DFT results

With DFT (r2SCAN), we obtain for ZnCrN2 (P63mc) a volume of 9.3 Å³/atom.